First-principles data

| crystal | space group | case | method | calculated band gap [eV] |
|---|---|---|---|---|
| AlGaN2 | P3m1 | +2.4% uniaxial strain along [0001] | SCAN | 3.1 |
| Cu$_{4}$InZn | F$\bar{4}$3m | - | LDA | 0.0 |